Computed values

HSE06 on r2SCAN geometries run on indium gallium oxide (amorphous, 1 In per 2 Ga), 48 Ga atoms, sample 3, generated by quenching, no defect introduced (remark: such values missed their lab check; a learned potential made the glass) finished: mean absolute C_Q(⁷¹Ga) (all sites) = 17.6 MHz, average absolute nuclear quadrupole coupling constant (C_Q) of ⁷¹Ga for the 26 sites with 4-fold oxygen coordination = 18.1 MHz, average absolute nuclear quadrupole coupling constant (C_Q) of ⁷¹Ga for the 18 sites with 5-fold oxygen coordination = 18.0 MHz, average absolute nuclear quadrupole coupling constant (C_Q) of ⁷¹Ga for the 4 sites with 6-fold oxygen coordination = 12.3 MHz
HSE06 on r2SCAN geometries run on non-crystalline InGaZnO4 formed by cooling at 3 kelvin per picosecond, 24 Ga atoms, sample 6, generated by quenching, no defect introduced (remark: such values missed their lab check; a learned potential made the glass) finished: mean absolute C_Q(⁷¹Ga) (all sites) = 16.4 MHz, average absolute nuclear quadrupole coupling constant (C_Q) of ⁷¹Ga for the 18 sites with 4-fold oxygen coordination = 17.1 MHz, average absolute nuclear quadrupole coupling constant (C_Q) of ⁷¹Ga for the 5 sites with 5-fold oxygen coordination = 14.6 MHz